We ran r²SCAN on Lu3Sb2Se in Immm and found that its volume is 26.1 A^3/atom.
When AgAsCu2Te4 in #82 (temperature: 300) is calculated with Boltzmann equation in r2SCAN, the mean relative phonon linewidth at 300 K (r2SCAN) is 2.4 % and the off-diagonal share of the lattice thermal conductivity at 300 K from r2SCAN Boltzmann transport is 4.00 %.
When Ga2Se5 in I4/m is calculated with HSE, the computed minimum direct energy gap is 2.36 eV.
We ran r²SCAN on a (013) slab of Ag3Mn2O4S4Sr4 in #72 and found that its vacuum work function is 3.83 eV.
When Ni2P3V in #62 is calculated with r²SCAN, the second-highest principal plasma energy divided by the highest is 0.98, the flat-surface solar absorptance is 45 %, the luminous transmittance in daylight (10 nm film) is 21 %, the plasmonic quality factor −ε1/ε2 at 633 nm is 0.00, the optical reflectance for 633 nm light is 51 % and the reflectance difference between polarizations at 633 nm is 4 points.
When the (010) surface of LaNi4Pt in Cmmm is calculated with r²SCAN, the E_surf is 1.75 J/m2.
We ran r²SCAN on BCTa2 in #166 and found that its formation energy from the elements is -0.69 eV/atom.
When C4Hf5N in #166 is calculated with r²SCAN, the shear elastic modulus is 200 GPa and the Young's modulus is 474 GPa.
We ran r2SCAN+DMFT at 600 K with J = 1.2 eV and a fixed double counting on TiMn in Pm-3m (j: 1.2, double counting: fixed, bands: r2scan, kelvin: 600) and found that its sensitivity of the electrical resistivity to a factor-of-ten decrease in the assumed scattering rate is 47 %.
When a (21-1) slab of OsTaTi4 in #12 is calculated with r²SCAN, the vacuum work function is 3.61 eV.
We ran r2SCAN+U on a (11-20) slab of Ba2CrNbO6 in #194 and found that its E_surf is 1.24 J/m2.
When the (11-1) surface of CuPdF4 in C2/m is calculated with r²SCAN, the ionization potential is 6.81 eV.